Computed values

V_O with NH added near the interface between amorphous Al2O3 and β-Ga2O3(-201), 1.1 Å into the amorphous Al2O3 from interface 1 by TASK (remark: one site in one model; a metastable level in HSE06; the glass itself may hold the carrier; the passivant doesn't stay bonded at the defect; includes a wider rearrangement of the stack; its depth differs with its charge; the same calculation in HSE06 missed its lab check) => defect transition energy (+3/+2) measured upward from the top of the β-Ga2O3 valence band 0.73 eV